First-principles data

Crystal; Symmetry; Case; Functional; Remark; Result; experiment
Ta₁₂Cr (101̄1); R3̄m; 4.6 Å slab; hybrid DFT (HSE06); -; work function φ 4.07 eV; -
WGeAs; C2/m; -; PET-MAD-S 1.6 (machine-learned potential); -; atomic volume 16.9 Å3/atom; -
TiAl3; -; (111) film, about 11 Å thick, with Co for the outermost Al; BEEF-vdW; -; near-Fermi-level density of states (DOS, window half-width ≈ 0.2 eV) 0.883 states/eV per atom; -
Pt₂Te; P6₃/mmc; -; hybrid DFT (HSE06); doubtful: it includes the strain energy of another functional's geometry; ΔEf -0.31 eV atom⁻¹; -
Ti₄In₃ (0001); P6₃/m; 11.8 Å slab; hybrid DFT (HSE06); -; near-Fermi-level density of states (DOS, window half-width ≈ 0.2 eV) 0.611 states/eV per atom; -
LaAl₂C₂; P3̄m1; -; DFT (r2SCAN); -; near-Fermi-level density of states (DOS, window half-width ≈ 0.4 eV) 0.236 states/eV per atom; -
Zr₂CoGe; Pmc2₁; -; DFT-PBEsol; -; atomic volume 17.2 Å3/atom; -
ordered GeS₀.₃₇₅Te₀.₆₂₅; Cm; neutral S antisite on the Ge site (site 3 of 5), pure-element reservoirs, 32-atom supercell; DFT (r2SCAN); doubtful: it includes the strain energy of another functional's geometry; E_form 1.13 eV; -
Fe₃Pd₂Pt₂Ni₂; Cm; -; SevenNet-0 (machine-learned potential); doubtful: it relaxed to a cell whose proportions differ from the given one's by over 8%; K0 174 GPa; -
SrZrPt₂; -; (110) film, roughly 10 angstroms thick, using the ordered phase's crystallographic axes, outermost strontium atoms replaced by barium; hybrid DFT (HSE06); -; computed E_gap 0.00 eV; -
Ti₅IrGa₂ (100); I4/mmm; 11.3 Å slab; DFT-PBEsol; -; work function φ 4.60 eV; -
YAuAgIn (110); F4̄3m; 9.7 Å slab; DFT (LDA); -; work function φ 4.13 eV; -
BiSF; Pnma; sheet, 1-layer-thick film; r2SCAN+D3(BJ); -; hole eff. mass (directional harmonic avg.) 3.461 m_e; -
Ag₃SF₂; Immm; -; DFT-PBEsol; without LO-TO splitting; top zone-centre optical mode 293 cm-1; -
Pt₅AgZn₆; Cmmm; neutral Pt vacancy (site 3 of 3), 36-atom host supercell; DFT (r2SCAN); -; near-Fermi-level density of states (DOS, window half-width ≈ 0.4 eV) 0.218 states/eV per atom; -
Y₂In₂SeS₅; Cm; -; r2SCAN+D3(BJ); -; ΔEf -1.57 eV atom⁻¹; -
YZnGa₂; P4/mmm; neutral Y vacancy, pure-element reservoirs, 32-atom supercell; BEEF-vdW; doubtful: it includes the strain energy of another functional's geometry; E_form 2.76 eV; -
CaZn2Al2; I4/mmm; (100) surface, 8.2 Å film; DFT (r2SCAN); doubtful; near-Fermi-level density of states (DOS, window half-width ≈ 0.2 eV) 0.425 states/eV per atom; -
MnSe2O5; C2/c; (001) surface, 10.2 Å film; PBEsol+DMFT; -; "largest long-lived d-shell local moment in the paramagnetic state 4.862 μ_B; highest instantaneous on-site magnetic moment of the d electrons 4.876 μ_B"; -
AgCoCl₃; -; neutral Co vacancy in a sheet, 20-atom host supercell; DFT (r2SCAN); not the ground state; "total spin magnetic moment of the cell 11 μ_B; maximum local spin moment 2.728 μ_B"; -
YNbSi; P4/nmm; -; r2SCAN+SOC; -; near-Fermi-level density of states (DOS, window half-width ≈ 0.2 eV) 0.989 states/eV per atom; -
Ru₃Co₂Ni₂; R3̄m; -; MACE-MPA-0 (machine-learned potential); -; "C44 123.1 GPa; Voigt-Reuss-Hill Poisson ratio ν_VRH 0.269; speed of sound (longitudinal, polycrystalline) 6.417 km s⁻¹; transverse sound velocity vt of the polycrystalline aggregate 3.609 km s⁻¹; elastic Debye temperature θD 516.3 K"; -
Ag₇Cu₂; C2/m; neutral Cu antisite on the Ag site (site 2 of 4), 27-atom host supercell; hybrid DFT (HSE06); doubtful; near-Fermi-level density of states (DOS, window half-width ≈ 0.4 eV) 0.217 states/eV per atom; -
epsilon-Ti2N; P42/mnm; (110) surface, 3.5 Å film; DFT (r2SCAN); -; near-Fermi-level density of states (DOS, window half-width ≈ 0.2 eV) 0.836 states/eV per atom; -
Au2CuSn4; C2/m; -; DFT (r2SCAN); -; minimum interatomic distance 2.680 Å; -
FeBi2SnO6; P21/c; (010) surface, 9.0 Å film; hybrid DFT (HSE06); -; IP 5.76 eV; -
Y₃Sc₃P₂As₃Sb; Cm; -; DFT-PBEsol; -; "speed of sound (longitudinal, polycrystalline) 5.509 km s⁻¹; transverse sound velocity vt of the polycrystalline aggregate 3.197 km s⁻¹; elastic Debye temperature θD 376.9 K"; -
Cu2CdSnSeTe3; Cm; -; DFT (r2SCAN); -; "lattice parameter along the a axis 8.699 Å; lattice parameter b 8.712 Å; unit-cell edge length c 7.444 Å"; -
Ir₄Ni₅; I4/mmm; neutral Ni vacancy (next to 6 Ir and 6 Ni), 27-atom host supercell; AM05; -; near-Fermi-level density of states (DOS, window half-width ≈ 0.4 eV) 1.470 states/eV per atom; -
Sb₄As₂Te₃S; Cm; -; DFT (LDA); -; computed E_gap 0.00 eV; -
AgAlS2; Pna21; -; optB88-vdW; -; computed E_gap 2.12 eV; AgAlS2 (chalcopyrite, I-42d): band gap = 3.13 eV
Ni₂Mo₃O₈; P6₃mc; substitutional Fe on the Ni site (4-fold site), substitution level 1/4; DFT (r2SCAN); doubtful: a label or description may not fit the structure that was computed; "lattice parameter along the a axis 5.748 Å; unit-cell edge length c 10.23 Å; mean dopant-site bond length (CN = 4) 1.867 Å; volumetric strain based on volume per atom 0.821 %"; -